[transition-state theory on optB88-vdW//r²SCAN+rVV10] a-SiO₂ slab with 4.1 surface OH per nm², HfCl4 adsorbed on a full inhibitor layer of tris(dimethylamino)(methyl)silane (bound by SiMe(NMe2)3 + H* → SiC5H15N2* + C2H7N; 1.4 per nm²), in-plane cell area 1.45 nm² (remark: not checked against measurements; one patch of a glass that a learned potential made; the slab has a lower form; with estimated vibrations): activation energy for molecular desorption from the Arrhenius equation at 250 °C = 0.86 eV, common logarithm of k_des in s⁻¹ for the molecularly adsorbed species leaving intact at 150 °C = 7.0, common logarithm of k_des in s⁻¹ for the molecularly adsorbed species leaving intact at 250 °C = 9.0, common logarithm of k_des in s⁻¹ for the molecularly adsorbed species leaving intact at 350 °C = 10.3